Formula & Symmetry & Functional & Nearest-neighbour bond length d(C–O) [Å] & Nearest-neighbour bond length d(Yb–O) [Å] \\
\hline
YbCO3 & Pmmn & DFT-r2SCAN & 1.28 & 2.45 \\